Computed values

TiNb2Mo6 in P-1 by LDA => density of states within about 0.2 eV of the Fermi level 0.660 states/eV per atom
NaMg2InSe4 in I-42m, no. 121, (100) surface plane, film thickness 12.5 Å by PBEsol+D3 => ionization potential 5.33 eV
BaZn2Al in R3m, no. 160, (11-20) surface plane, film thickness 8.7 Å by r2SCAN+D4 => work function 2.77 eV
CaSn2Te3 in P-3m1, (10-10) surface, 7.7 Å film by WC => electron affinity 4.31 eV
BaPdP in P63/mmc, (11-20) surface, 4.2 Å film by r2SCAN => density of states within about 0.2 eV of the Fermi level 0.807 states/eV per atom
Ag2Hg6BiSbO12 in R-3, no. 148 by r2SCAN => density 9.274 g/cm³, mean distance to the nearest neighbour 2.086 Å, lattice constant a 9.753 Å, lattice constant c 12.66 Å, mean distance from Sb to its 6 nearest neighbours 2.006 Å, mean distance from Bi to its 6 nearest neighbours 2.118 Å
1T-zirconium ditelluride, lithium incorporated on the zirconium sublattice, 1 in every 9 substituted by LDA => density of states within about 0.4 eV of the Fermi level 0.380 states/eV per atom
Ba3SrTa2O9 in P-3m1, no. 164, cesium incorporated on the barium sublattice (12-fold site), 16.7% Cs-doped by SOGGA => net spin moment of the cell 0.995 μB, largest spin moment on one atom 0.091 μB